PBEsol gives the (001) surface of scheelite-type RbTcO4 [I41/a] (9.8 Å film) an average nearest-neighbor distance of 1.911 Å, a z_max − z_min of the slab's atomic positions of 8.423 Å and a shortest interatomic distance of 1.706 Å. PBE predicts that the (110) surface of zinc-blende CdS [F-43m] (4.2 Å film) has an average nearest-neighbor distance of 2.473 Å, a z_max − z_min of the slab's atomic positions of 2.427 Å and a shortest interatomic distance of 2.473 Å. PBEsol predicts that a (010) slab of orthorhombic ZrRuP (zirconium ruthenium phosphide) [Pnma, No. 62] (3.9 Å thick film) has an average nearest-neighbor distance of 2.418 Å, a z_max − z_min of the slab's atomic positions of 2.385 Å and a shortest interatomic distance of 2.347 Å. PBEsol gives a (11-20) slab of rhombohedral InAlAsSb [R3m, No. 160] (6.4 Å thick film) an average nearest-neighbor distance of 2.570 Å, a z_max − z_min of the slab's atomic positions of 5.175 Å and a shortest interatomic distance of 2.465 Å. PBEsol predicts that a (001) slab of monoclinic AgP2 (silver diphosphide) [P2_1/c, No. 14] (10.7 Å thick film) has an average nearest-neighbor distance of 2.261 Å, a z_max − z_min of the slab's atomic positions of 9.603 Å and a shortest interatomic distance of 2.115 Å. r²SCAN+D3(BJ) predicts that a sheet of CdCl2 [R-3m] (2 layers) has an average nearest-neighbor distance of 2.643 Å, a thickness d from the bottommost to the topmost atom of 8.785 Å and an average interlayer distance d of 5.887 Å. PBEsol gives a (100) slab of tetragonal KZnBi [P4/nmm, No. 129] (4.7 Å thick film) an average nearest-neighbor distance of 2.939 Å, a z_max − z_min of the slab's atomic positions of 2.854 Å and a shortest interatomic distance of 2.763 Å. PBE predicts that the (110) surface of NiSi2 [Fm-3m] (11.5 Å film) has an average nearest-neighbor distance of 2.325 Å, a z_max − z_min of the slab's atomic positions of 9.667 Å and a shortest interatomic distance of 2.281 Å. PBEsol predicts that a (001) slab of orthorhombic WMo2Si6 [C222, No. 21] (13.2 Å thick film) has an average nearest-neighbor distance of 2.508 Å, a z_max − z_min of the slab's atomic positions of 11.05 Å and a shortest interatomic distance of 2.432 Å. PBE predicts that the (001) surface of Ni [Fm-3m] (5.3 Å film) has an average nearest-neighbor distance of 2.450 Å, a z_max − z_min of the slab's atomic positions of 3.410 Å and a shortest interatomic distance of 2.450 Å. PBE gives a (11-20) slab of trigonal GaAlP2 [P3m1, No. 156] (11.7 Å thick film) an average nearest-neighbor distance of 2.352 Å, a z_max − z_min of the slab's atomic positions of 10.06 Å and a shortest interatomic distance of 2.310 Å. PBE predicts that a (11-20) slab of rhombohedral Al2NP [R3m, No. 160] (6.9 Å thick film) has an average nearest-neighbor distance of 1.979 Å, a z_max − z_min of the slab's atomic positions of 6.341 Å and a shortest interatomic distance of 1.827 Å. PBE gives the (11-20) surface of MgZn3S2Se2 [P3m1] (4.0 Å film) an average nearest-neighbor distance of 2.333 Å, a z_max − z_min of the slab's atomic positions of 2.662 Å and a shortest interatomic distance of 2.262 Å. PBEsol predicts that a (010) slab of orthorhombic GaAl2As3 [Imm2, No. 44] (6.0 Å thick film) has an average nearest-neighbor distance of 2.454 Å, a z_max − z_min of the slab's atomic positions of 4.506 Å and a shortest interatomic distance of 2.439 Å. PBE gives the (100) surface of TaWN2 [Imm2] (5.8 Å film) an average nearest-neighbor distance of 2.106 Å, a z_max − z_min of the slab's atomic positions of 4.210 Å and a shortest interatomic distance of 2.064 Å. PBE+D3(BJ) predicts that a sheet of WSSe [P-3m1] (2 layers) has an average nearest-neighbor distance of 2.453 Å, a thickness d from the bottommost to the topmost atom of 9.450 Å and an average interlayer distance d of 6.129 Å. PBEsol gives a (110) slab of gallium antimonide-I (17.3 Å thick film) an average nearest-neighbor distance of 2.640 Å, a z_max − z_min of the slab's atomic positions of 15.69 Å and a shortest interatomic distance of 2.622 Å. PBEsol gives a (001) slab of tetragonal Sc4InN5 [I4/m, No. 87] (6.8 Å thick film) an average nearest-neighbor distance of 2.189 Å, a z_max − z_min of the slab's atomic positions of 4.550 Å and a shortest interatomic distance of 2.171 Å. r2SCAN gives a (001) slab of monoclinic NiAl5 [P2/m, No. 10] (12.9 Å thick film) (remark: doubtful: the cells may differ in a second way, such as a distortion that only some of them made, so their differences needn't come from the stated change) an average nearest-neighbor distance of 2.569 Å, a z_max − z_min of the slab's atomic positions of 11.18 Å and a shortest interatomic distance of 2.510 Å. PBEsol predicts that a (100) slab of orthorhombic TiNiGe [Pnma, No. 62] (6.2 Å thick film) has an average nearest-neighbor distance of 2.349 Å, a z_max − z_min of the slab's atomic positions of 5.329 Å and a shortest interatomic distance of 2.258 Å. PBEsol predicts that a (110) slab of tetragonal ZrTi2N3 [I4/mmm, No. 139] (6.5 Å thick film) has an average nearest-neighbor distance of 2.066 Å, a z_max − z_min of the slab's atomic positions of 4.621 Å and a shortest interatomic distance of 1.977 Å. r2SCAN gives a (0001) slab of Na3As-type sodium antimonide (14.3 Å thick film) an average nearest-neighbor distance of 3.094 Å, a z_max − z_min of the slab's atomic positions of 12.41 Å and a shortest interatomic distance of 3.071 Å. PBE+D3(BJ) gives a sheet of rhombohedral InSbTe3 [R3m, No. 160] (3L) an average nearest-neighbor distance of 2.973 Å, a thickness d from the bottommost to the topmost atom of 26.66 Å and an average interlayer distance d of 9.787 Å. rev-vdW-DF2 predicts that a sheet of rhombohedral MnTiI6 [R3, No. 146] (1 ML) has an average nearest-neighbor distance of 2.770 Å, a thickness d from the bottommost to the topmost atom of 3.216 Å and a unit-cell parameter a of 7.015 Å.